- GdAg3Br6 (C2), anion: Br: r²SCAN+rVV10 ΔE_rxn for hydrolytic decomposition yielding HBr -0.20 eV per H₂O